DFT results

## gallium monoarsenide (GaAs)
r²SCAN, on the structure from r²SCAN, of the electrons alone, at long wavelengths results
index of refraction computed with r²SCAN: 3.416
Δn (r2SCAN): 0.000
experiment: refractive index 3.4 (infrared)

## MgIn$_2$SnAs$_4$ in I$\bar{4}$2m
r²SCAN, on the structure from HSEsol, of the electrons alone, at long wavelengths results
index of refraction computed with r²SCAN: 3.270
Δn (r2SCAN): 0.053